LaLuPS (R3m, No. 160) was studied in PET-OMAD-S (machine-learned potential), where its elastic constant C44 equals 57.79 GPa, its Poisson's ratio (Hill average) equals 0.325, its longitudinal speed of sound in a polycrystal equals 4.226 km/s, its transverse speed of sound in a polycrystal equals 2.154 km/s and its elastic Debye temperature equals 253.9 K.
ZrPb₂CGe₂ (I4̄m2, No. 119) was studied in GAM, where its density of states within about 0.2 eV of the Fermi level equals 0.345 states/eV per atom.